Crystal  Space group  Method  Remark  W2SiN–W2SiC mixing energy (Pmm2 endmembers as reference) [meV/atom]
W6Si3C2N  P2, no. 3  LAK  doubtful: it includes the strain energy of another functional's geometry  -13.76